DFT results

BiSc3S6 (P21/m) by DD-RSH-CAM with spin-orbit coupling -> calculated band gap E_g 2.1 eV
Pd5B2 (C2/c) by r²SCAN -> density 10.58 g/cm^3, decomposition energy (negative if stable) 8 meV per atom, cohesion energy 4.96 eV/atom, density of states at the Fermi level 0.31 per eV per atom [observed: density 10.684 g/cm³ (X-ray)]
VIr2Al8 (Immm), (1 2 1) slab by r²SCAN -> surface formation energy 1.8 J/m2
InGa11Al4P16 (I-42m) by r2SCANh -> calculated E_g (with SOC) 2.32 eV, density 3.75 g/cm^3, decomposition energy (negative if stable) 8 meV per atom
Sc15RuGe32 (Cm) by r²SCAN -> density 5.90 g/cm^3, decomposition energy (negative if stable) 56 meV per atom, cohesion energy 4.50 eV/atom, density of states at the Fermi level 0.35 per eV per atom
Ag3SnTe4 (I-42m), (1 0 3) slab by r2SCAN+rVV10 -> surface formation energy 0.4 J/m2
La3Si (P4_2/n) by GGA-PBEsol -> calculated band gap E_g 0.0 eV
orthorhombic Sr2Ge (Pnma), (010) surface, atoms: as cut by r²SCAN -> semilocal ionization energy 3.45 eV, semi-local DFT electron affinity (EA) 2.76 eV
Mn3Cr(PO4)4 (Pm) by r2SCAN+U -> formation energy -2.3 eV/atom
stannite-type AZTS by HSE -> calculated band gap E_g 1.4 eV
Ti7RuV16O32 (I-42m) by r2SCAN+U -> formation energy -2.6 eV/atom
AgCd2InS4 (I-42m) by r²SCAN -> magnetic moment 0.0 μB per atom